First-principles data

According to r2SCAN+SOC, the rhombohedral ZnInAsSe(11-20) surface [No. 160] (film thickness 16.7 Å) (remark: doubtful: it includes the strain energy of another functional's geometry) has a surface formation energy of 0.45 J m-2.

According to hybrid DFT (HSE06), the (100) surface of CoNiInSb [P21] (14.6 Å film) (remark: doubtful: it includes the strain energy of another functional's geometry) has a surface formation energy of 0.73 J m-2.